tetragonal ordered AlP0.5As0.5 (space group P-4m2, no. 115), neutral P-on-Al antisite defect (P_Al), 32-atom cell, from the pure elements by PET-OMat-S+D3(BJ) (machine-learned potential) => ΔE_f 2.67 eV
NaLaO2, (110) film, about 8 Å thick by PBE => ionization potential 3.38 eV
HfSSe, S-site As (As_S) in a sheet, 1 in 12 by PBE => lattice constant a 3.711 Å, distance between the outermost atomic planes 3.312 Å, mean distance between the dopant and its 3 nearest neighbours 2.649 Å, change in the in-plane area per atom -0.604 %
tetragonal AlIn2Sb3 (space group I-4m2, no. 119), Sb-site S (S_Sb) (next to 4 In), 1 in 15 by PBE+D3(BJ) => computed gap between the highest occupied and lowest unoccupied levels 0.000 eV
trigonal ordered AlSe0.5S0.5 (space group P3m1, no. 156), free-standing 2D crystal, 2 layers by r2SCAN+D3(BJ) => ionization potential 6.09 eV
trigonal ZnCdMg2O4 (space group P3m1, no. 156), neutral Mg monovacancy (V_Mg) (site 2 of 2), 32-atom cell by PBEsol => mean radial shift ⟨Δr⟩ of the defect's first neighbours (negative if inward) 0.249 Å, max. displacement of host atoms 0.260 Å
orthorhombic Mo2TiSi6(0 0 1) surface (space group C222, no. 21), 19.5 Å film by r2SCAN => density of states N(E) averaged over approximately E_F ± 0.2 eV 0.382 states/eV per atom
AlB3N4, sheet by LDA => ionization potential 5.86 eV
GeAsSe, neutral Ge-on-As antisite defect (Ge_As) in a sheet, 24-atom cell, from the pure elements by PBE+D3(BJ) => ΔE_f 0.89 eV
MgHgS2 (space group P4/mmm), (110) surface, 13.6 Å film by PBE => E_surf 0.23 J/m2
monoclinic Na3HF2(0 0 1) surface (space group C2/m, no. 12), 6.3 Å film by HSE06@PBE => ionization potential 5.64 eV
CaPd2Si2 (space group I4/mmm), (100) surface, 8.3 Å film by PBEsol (remark: doubtful) => density of states N(E) averaged over approximately E_F ± 0.2 eV 0.597 states/eV per atom
monoclinic In4TeSe2S (space group Pm, no. 6) by PBE+D3(BJ) => computed bandgap 0.32 eV
rhombohedral yttrium monochloride (space group R-3m, no. 166) by rev-vdW-DF2 => volume 27.4 Å³ per atom
alpha-sodium aluminum dioxide, Al-site Ge (Ge_Al), 1 in 16 by PET-MAD-S 1.6 (machine-learned potential) => substitutional energy 5.20 eV
tetragonal Cu2SrGe2(1 0 0) surface (space group I4/mmm, no. 139), 8.4 Å film by PBEsol => average nearest-neighbor distance 2.560 Å, distance between the top and bottom atomic planes of the slab 6.728 Å, shortest interatomic distance 2.404 Å